| Compound | Symmetry | Case | Theory | Strain along the (0001) plane normal [%] |
|---|---|---|---|---|
| Al₃As₂Sb | P3m1 | biaxial ε∥ = -4.5%, (0001) plane | DFT-PBE | 2.363 |
| WC-type niobium nitride | P-6m2 | biaxial ε∥ = +0.75%, (0001) plane | DFT-PBEsol | -0.266 |
| C₂N₃Nb₂W₃ | P-6m2 | biaxial ε∥ = +2%, (0001) plane | DFT (r2SCAN) | -0.788 |
| AlAs₄In₆Sb₃ | R3m | biaxial ε∥ = -1%, (0001) plane | DFT-PBE | 0.587 |